Calculated properties

crystal, theory, remark, thermochemical threshold at 0 K [eV]
AsH⁺ + O + 2e⁻ channel in electron ionization of gaseous As(O)H, r2SCAN-D4//ωB97X-D3(BJ), not checked against measurements, 14.36
production of OH⁻ plus GeCl2 by dissociative attachment of a free electron to vapor-phase GeCl2(OH), ωB97M-V//ωB97X-D3(BJ), not checked against measurements, 0.43
gas-phase dissociative ionization e⁻ + AlMePh → AlMe⁺ + Ph + 2 e⁻, B2GP-PLYP-D3(BJ)//ωB97X-D3(BJ), not checked against measurements, 10.09
gas-phase electron-impact dissociative ionization Rh(N2) + e⁻ → N2⁺ + Rh + 2e⁻, PBE0-D3(BJ)//ωB97X-D3(BJ), not checked against measurements; a ground state's spin is unsure; an atom's spin-orbit lowering may be too small, 16.61